Calculated properties

At the r2SCAN, of the electrons alone, at long wavelengths level, RbNaO (space group P4/nmm) shows a linear birefringence of 0.024 and a refractive index (RI) of 1.764.
According to HSE06, on the structure from r2SCAN+U, of the electrons alone, at long wavelengths, NiGeO3 (space group R-3) has a linear birefringence of 0.003 and a refractive index (RI) of 2.016.
According to r2SCAN, of the electrons alone, at long wavelengths, chalcopyrite LiInTe2 (space group I-42d) has a linear birefringence of 0.081 and a refractive index (RI) of 2.537.
According to r2SCAN, of the electrons alone, at long wavelengths, Li₂CaSiO₄ (lithium calcium silicate) (space group I4̄2m) has a linear birefringence of 0.021 and a refractive index (RI) of 1.703.